formula & symmetry & case & method & remark & result \\
\hline
AlCr$_3$Li$_4$O$_8$ & C2, #5 & - & PBE+U & - & V/N 9 Å³ per atom \\
FeO$_3$Y & P6$_3$/mmc, #194 & (0001) biaxial strain, ε = +4.5% & HSE06 & not the ground state & max. atomic spin moment m$_s$ 4.193 μB \\